{"formula": "Fr₄RbBr₅", "sg": "Immm", "xc": "r²SCAN+rVV10", "mean Bader basin volume (Fr) [Å³]": 45.9, "mean Bader basin volume (Rb) [Å³]": 31.3, "mean Bader basin volume (Br) [Å³]": 48.6}
{"formula": "V₄Cr₂Ga₃C₃", "sg": "C2/c", "xc": "r2SCAN", "mean Bader basin volume (V) [Å³]": 9.3, "mean Bader basin volume (Cr) [Å³]": 9.9, "mean Bader basin volume (Ga) [Å³]": 17.5, "mean Bader basin volume (C) [Å³]": 10.3}
{"formula": "La₄Au₃Al", "sg": "Pmm2", "xc": "r2SCAN", "mean Bader basin volume (La) [Å³]": 24.9, "mean Bader basin volume (Au) [Å³]": 32.4, "mean Bader basin volume (Al) [Å³]": 27.9}
{"formula": "BaCa2Se3", "sg": "P-3m1", "xc": "r²SCAN+rVV10", "mean Bader basin volume (Ba) [Å³]": 27.0, "mean Bader basin volume (Ca) [Å³]": 14.2, "mean Bader basin volume (Se) [Å³]": 39.5}